r2SCAN meta-GGA run on RbAgZnSe2 in C2/m, In replacing Zn, 1 in every 6 substituted finished: a-axis lattice constant = 6.175 angstrom, lattice parameter b = 14.06 angstrom, unit-cell edge length c = 6.629 angstrom, mean distance between the dopant and its 4 nearest neighbours = 2.769 angstrom, ΔV_atom/V_atom = 2.725 %